DFT results

At the r²SCAN level, tetragonal Ga4Ir3La2Ru (P-4m2) shows a volume-specific absorption cross-section σ_abs/V of a small sphere in H₂O (400–700 nm) of 15 μm²/μm³ and a volume-specific absorption cross-section σ_abs/V of a small sphere in H₂O (700–1350 nm) of 4.2 μm²/μm³. At the r²SCAN level, rhombohedral MgRhSr2Zn6 (R-3m) shows a volume-specific absorption cross-section σ_abs/V of a small sphere in H₂O (400–700 nm) of 29 μm²/μm³ and a volume-specific absorption cross-section σ_abs/V of a small sphere in H₂O (700–1350 nm) of 3.9 μm²/μm³. At the r²SCAN level, ErWC2 (Pnma) shows a volume-specific absorption cross-section σ_abs/V of a small sphere in H₂O (400–700 nm) of 13 μm²/μm³ and a volume-specific absorption cross-section σ_abs/V of a small sphere in H₂O (700–1350 nm) of 7.0 μm²/μm³. According to r²SCAN, tetragonal Ga3Ru4Ta (I4/mmm) has a volume-specific absorption cross-section σ_abs/V of a small sphere in H₂O (400–700 nm) of 8.3 μm²/μm³ and a volume-specific absorption cross-section σ_abs/V of a small sphere in H₂O (700–1350 nm) of 6.6 μm²/μm³. At the r²SCAN level, cubic IrMgZn2 (Fm-3m) shows a volume-specific absorption cross-section σ_abs/V of a small sphere in H₂O (400–700 nm) of 23 μm²/μm³ and a volume-specific absorption cross-section σ_abs/V of a small sphere in H₂O (700–1350 nm) of 4.6 μm²/μm³. According to r²SCAN, rhombohedral F6LiPt (R-3) has a volume-specific absorption cross-section σ_abs/V of a small sphere in H₂O (400–700 nm) of 10 μm²/μm³ and a volume-specific absorption cross-section σ_abs/V of a small sphere in H₂O (700–1350 nm) of 0.13 μm²/μm³. At the r²SCAN level, tetragonal CuRuZr2 (P4/mmm) shows a volume-specific absorption cross-section σ_abs/V of a small sphere in H₂O (400–700 nm) of 15 μm²/μm³ and a volume-specific absorption cross-section σ_abs/V of a small sphere in H₂O (700–1350 nm) of 5.6 μm²/μm³. According to r2SCAN+rVV10, monoclinic AgLa6Se5 (C2/m) has a volume-specific absorption cross-section σ_abs/V of a small sphere in H₂O (400–700 nm) of 29 μm²/μm³ and a volume-specific absorption cross-section σ_abs/V of a small sphere in H₂O (700–1350 nm) of 10 μm²/μm³.